First-principles data

Within r2SCAN+rVV10, TbPtIn$_{5}$ (P4/mmm) is found to have an elongation of the Wulff shape of 1, a flatness of the equilibrium crystal habit of 1.036, a Wulff-averaged surface energy of 0.92 J m⁻², an E$_{f}$ of a 5 nm nanoparticle of -0.394 eV per atom and a Wulff shape sphericity Ψ of 0.93.